Computed values

compound & symmetry & method & result \\
\hline
RuFeCaSi2 & I-4m2, #119 & r²SCAN & magnetic moment 0.45 μB per atom \\
Zn3Rh4Ge & R-3m, #166 & r²SCAN & unscreened plasma energy of free electrons 5.59 eV; least unscreened plasma energy over polarisations 5.41 eV; lowest plasmon 19.15 eV; sunlight absorbed by an opaque piece 43 %; daylight through a 10 nm film 25 %; width of hyperbolic range 0.00 eV \\
FeCu3S8 & R-3, #148 & r²SCAN & reflectance (450 nm) 30 %; reflectance (550 nm) 26 %; reflectance (633 nm) 30 %; reflectance (650 nm) 31 % \\
Cu2MnSnTe3S & Cm & r2SCAN+rVV10 & formation energy -0.32 eV per atom \\
Zr2ScSi2 & P4/mbm, #127 & r²SCAN & nearest neighbours (Si–Si) 2.47 Å; nearest neighbours (Zr–Si) 2.79 Å; nearest neighbours (Sc–Si) 2.81 Å \\
NiNaRb2Br6 & R-3m, #166 & r2SCAN+U+rVV10 & mean Bader charge (Rb) 0.87 e; mean Bader charge (Na) 0.86 e; mean Bader charge (Ni) 1.03 e; mean Bader charge (Br) -0.60 e \\
Ni3Mg2Sc2 & R-3m, #166 & r²SCAN & nearest neighbours (Sc–Ni) 2.54 Å; nearest neighbours (Mg–Ni) 2.64 Å \\
LaPdCuP2 & I-4m2 & r²SCAN & formation energy -0.93 eV per atom \\
SrCF & C2/m, #12 & r²SCAN & volume 17.7 Å³ per atom \\
CuSrP & P6_3/mmc, #194 & r²SCAN & states at the Fermi level 0.048 per eV per atom \\
Al2HgS4 & I-4, #82 & r²SCAN & electrons per atom (filled shells, Hg 5d) 9.9; band centre from the valence band top (filled shells, Hg 5d) -5.79 eV; electrons per atom (filled shells, Al 3p) 1.6; electrons per atom (filled shells, S 3p) 4.8; band centre from the valence band top (filled shells, S 3p) -1.96 eV \\
Cu2RhNi3 & C2/c, #15 & r²SCAN & magnetic moment 0.39 μB per atom \\
ZnPd2Mg6 & P-3m1, #164 & r²SCAN & mean Bader basin volume (Mg) 7.1 Å³; mean Bader basin volume (Pd) 44.7 Å³; mean Bader basin volume (Zn) 27.9 Å³ \\
AuAgBr2F3 & P-1, #2 & r²SCAN & formation energy -0.85 eV per atom \\
Te2Se & Cmcm, #63 & r2SCAN+rVV10 & density 5.61 g/cm³ \\
MgBe2TeO6 & C2/c & HSE06 & computed least direct gap 4.82 eV; computed band gap with spin-orbit coupling 4.35 eV; computed least direct gap with spin-orbit coupling 4.82 eV \\